Formula; Space group; Case; Method; E_surf [J/m2]
In₃Cu₂Y₃ (101̄0) surface; P6̄2m, hexagonal; slab thickness = 12.9 Å; DFT (PBEsol); 1.45